Simulation summary

With DFT (r2SCAN), we obtain for tetragonal Ti4TaC5 (#87) an incompressibility of 279 GPa.
Calculations on rhombohedral cadmium aluminum oxide (CdAl2O4) (#160) with DFT (r2SCAN) yield a volume per atom of 10.8 Å^3/atom.
With DFT (r2SCAN), we obtain for orthorhombic Mg2AlB2 (#65) a G-modulus of 81 GPa and a Young modulus of 190 GPa.
Calculations on ScCoGe (Pnma) with hybrid DFT (HSE06) yield an E_form of -0.70 eV per atom.
With DFT (r2SCAN), we obtain for triclinic BiTcO5 (#2) an ε_∞ of 3.93.
Calculations on tetragonal TaNiBe (#129) with DFT (r2SCAN) (remark: the magnetic order is undecided) yield a net magnetization of 0.10 Bohr magnetons per atom.
With hybrid DFT (HSE06), we obtain for Rb3LiSi4 (P213) a calculated direct band gap of 2.13 eV and a calculated electronic band gap E_g with SOC included of 2.08 eV.
Calculations on a (112)-oriented surface of tetragonal thorium monosilicide (ThSi) (#141) with r2SCAN+rVV10 yield a workfunction of 3.56 eV.